With DFT-PBEsol, we obtain for the band of the Hf-O stretch of OH bonded to Hf and In (mixed with the symmetric In-C stretch of CH3 bonded to In; In-O stretch of OH bonded to Hf and In; one mode per cell) at the reacting site after the step O-H* + InMe3 → O-InMe2* + CH4 on hydroxylated monoclinic HfO2(-111), with 2.3 terminal OH and 2.3 bridging OH per nm² (1.3 nm² cell) (remark: another conformer than in r2SCAN+rVV10; the product may have lower forms) a mean internuclear distance r of the bonds taking part in the stretch of 2.109 Å.

Calculations on the band of the W-O stretch of O bonded to Mo and W (mixed with the Mo-O stretch of O bonded to Mo and W; one mode per cell) at the reacting site after the step MoO2Cl2 → MoOCl2* + O* on bare W(110) (1.1 nm² cell) with r2SCAN+rVV10 (remark: the product may have lower forms) yield a mean internuclear distance r of the bonds taking part in the stretch of 1.940 Å, a Cartesian interatomic force constant along the bond of 10.6 eV/Å² and a participation of the named motion in the band of 57 %.

Calculations on the band of the C-H stretch of CH3 bonded to N (the higher in wavenumber of 2 such; 2 modes per cell) at the reacting site before the step NMe2* → NMe* + CH3* (earlier: NMe2 is adsorbed alone) on clean Ru(0001) (simulation cell of 1.0 nm²) with rev-vdW-DF2 yield a mean internuclear distance r of the bonds taking part in the stretch of 1.108 Å.

With rev-vdW-DF2, we obtain for the band of the symmetric Hf-C stretch of CH bonded to two C and Hf (one mode per cell) at the reacting site after the step HfCp(NMe2)3 → Hf(C5H5)(NMe2)2* + NMe2* on clean Si(100)-p(2×2) with buckled dimers (simulation cell of 1.2 nm²) (remark: the product may have lower forms) a mean internuclear distance r of the bonds taking part in the stretch of 2.458 Å.

Calculations on the band of the antisymmetric N-H stretch of NH2 bonded to Hf (3 modes per cell) at the reacting site after the step N-HfCl(NH2)2* + NH3 → N-Hf(NH2)3* + HCl (earlier: HfCl4 binds at N-H and loses Cl as HCl, then NH3 replaces the grafted group's Cl with NH2, releasing HCl (twice)) on β-Si3N4(0001) with 6.0 NH2 and 6.0 NH per nm² (1.5 nm² cell) with rev-vdW-DF2 (remark: the product may have lower forms) yield a mean internuclear distance r of the bonds taking part in the stretch of 1.023 Å.

With rev-vdW-DF2, we obtain for the band of the antisymmetric C-H stretch of CH3 bonded to N (2 modes per cell) at the reacting site after the step SiMe3(NMe2) → SiMe3* + NMe2* on bare Al(111) (1.1 nm² cell) (remark: the product may have lower forms) a mean internuclear distance r of the bonds taking part in the stretch of 1.106 Å.

Calculations on the band of the symmetric Hf-N stretch of N bonded to two C and Hf (mixed with the rock of CH3 bonded to N; symmetric N-C stretch of CH3 bonded to N; one mode per cell) at the reacting site after the step Mg-O-H* + Hf(NMe2)4 → Mg-O-Hf(NMe2)3* + HNMe2 (earlier: MgCp2 binds at O-H and loses Cp as CpH, then H2O replaces the grafted group's Cp with OH, releasing CpH) on SiO₂(101) (α-cristobalite, 4.9 single silanols/nm²) (simulation cell of 1.6 nm²) with rev-vdW-DF2 (remark: the product may have lower forms) yield a mean internuclear distance r of the bonds taking part in the stretch of 2.047 Å.

With DFT-PBEsol, we obtain for the band of the Mo-N stretch of NH2 bonded to Mo and N (mixed with the skeletal bend at NH bonded to two Mo and N; antisymmetric Mo-N stretch of NH bonded to two Mo and N; one mode per cell) at the reacting site after the step N2H4 → NHNH2* + H* (N2H4 dissociates at a bond to H) on clean Mo(110) (simulation cell of 1.1 nm²) (remark: the product may have lower forms) a mean internuclear distance r of the bonds taking part in the stretch of 2.252 Å.

Calculations on the band of the Ge-H stretch of GeH bonded to three Ge (one mode per cell) at the reacting site before the step S-H* + MoO2Cl2 → S-MoO2Cl* + HCl on Ge(100)-(2×1), with one SH and one H on each dimer, and every SH on the same side of the row (1.3 nm² cell) with rev-vdW-DF2 yield a mean internuclear distance r of the bonds taking part in the stretch of 1.558 Å.

Calculations on the band of the O-H stretch of hydrogen-bonded OH bonded to two Al (the highest in wavenumber of 4 such; one mode per cell) at the reacting site after the step O-H* + (O)2HfCl2* → (O)3HfCl* + HCl (earlier: HfCl4 binds at O-H and loses Cl as HCl, then the grafted group loses Cl as HCl to another O-H) on hydroxylated α-Al2O3(0001), with 15.3 bridging OH per nm² (1.4 nm² cell) with DFT-PBEsol (remark: the product may have lower forms) yield a mean internuclear distance r of the bonds taking part in the stretch of 0.972 Å.

Calculations on the band of the antisymmetric C-H stretch of CH3 bonded to N (2 modes per cell) at the reacting site before the step NMe2* + H* → HNMe2 (earlier: HNMe2 dissociates at a bond to H) on bare Ir(111) (1.0 nm² cell) with r2SCAN+rVV10 yield a mean internuclear distance r of the bonds taking part in the stretch of 1.096 Å and a Cartesian interatomic force constant along the bond of 29.1 eV/Å².

With rev-vdW-DF2, we obtain for the band of the O-H stretch of OH bonded to Ga and In (one mode per cell) at the reacting site after the step O-H* + O-HfCl3* → (O)2HfCl2* + HCl (earlier: HfCl4 binds at O-H and loses Cl as HCl) on InGaZnO₄ (amorphous, surface OH: 6.9 nm⁻²) (simulation cell of 1.2 nm²) (remark: one small patch, and a learned potential made the glass; the product may have lower forms) a mean internuclear distance r of the bonds taking part in the stretch of 0.974 Å.

Calculations on the band of the antisymmetric C-H stretch of CH3 bonded to N (the highest in wavenumber of 3 such; 2 modes per cell) at the reacting site after the step Hf(NMe2)4 → Hf(NMe2)3* + NMe2* on adsorbate-free GaN(10-10) (simulation cell of 1.0 nm²) with r2SCAN+rVV10 (remark: the product may have lower forms) yield a mean internuclear distance r of the bonds taking part in the stretch of 1.088 Å and a Cartesian interatomic force constant along the bond of 30.8 eV/Å².

Calculations on the band of the symmetric Si-C stretch of CH3 bonded to Si (one mode per cell) at the reacting site after the step S-H* + SiMe3(NMe2) → S-SiMe3* + HNMe2 on zincblende ZnS(110) surface with one H₂S adsorbed per surface Zn atom and 1/3 of the molecules dissociated to SH + H (simulation cell of 1.2 nm²) with DFT-PBEsol (remark: the product may have lower forms) yield a mean internuclear distance r of the bonds taking part in the stretch of 1.862 Å.